First-principles data

Q: What does LDA give for ordered AlSe₀.₅S₀.₅ (space group P3̄m1)?
A: The calculated lowest direct bandgap is 2.257 eV.